{"formula": "OH-terminated m-HfO2(-111) (terminal OH: 2.3 nm⁻², bridging OH: 2.3 nm⁻²)", "case": "N atom (in C8H20N2OTa; bonded to 2 C and Ta) of the adsorbed product of the step O-Ta(NtBu)(NEt2)2* + H2O → O-Ta(NtBu)(NEt2)(OH)* + HNEt2 (earlier: Ta(NtBu)(NEt2)3 binds at O-H and loses NEt2 as HNEt2), θ = 0.76 nm⁻²", "xc": "r2SCAN+rVV10", "remark": "the product may have lower forms", "smallest bond length d(N–C) [Å]": 1.46, "d_max(N–C) [Å]": 1.47, "internuclear distance of the nitrogen-tantalum bond [Å]": 2.00, "perpendicular height above the outermost heavy atom of the adsorbate-free substrate [Å]": 2.5}
{"formula": "bare Mo(110)", "case": "N atom (bonded to 2 C and Mo, and to Mo of the surface; one of 3 alike) of intact adsorbed Mo(NMe2)4, coverage 0.89 per nm²", "xc": "r2SCAN+rVV10", "remark": "partly dissociated, with a bond stretched by over 18%", "smallest bond length d(N–C) [Å]": 1.47, "d_max(N–C) [Å]": 1.48, "internuclear distance of the nitrogen-molybdenum bond [Å]": 2.35, "d(N–Mo_surf) [Å]": 2.17, "perpendicular height above the outermost heavy atom of the adsorbate-free substrate [Å]": 2.3}
{"formula": "bare Cu(100) surface", "case": "N atom (bonded to 2 C and Hf, and to Cu of the surface; one of 3 alike) of intact adsorbed HfCp(NMe2)3, θ = 0.99 nm⁻²", "xc": "r2SCAN+rVV10", "smallest bond length d(N–C) [Å]": 1.46, "d_max(N–C) [Å]": 1.47, "internuclear distance of the nitrogen-hafnium bond [Å]": 2.16, "d(N–Cu_surf) [Å]": 2.14, "perpendicular height above the outermost heavy atom of the adsorbate-free substrate [Å]": 2.4}